Computed values

GeSi<sub>2</sub> (space group Imm2), at 2 gigapascals | PET-OMAD-S (machine-learned potential) | lowest zone-center optical phonon frequency (negative if imaginary): 93.23 cm⁻¹
Ca<sub>2</sub>O<sub>6</sub>PbZr (space group Fm-3m) | PBEsol | formation energy per atom: -2.40 eV atom⁻¹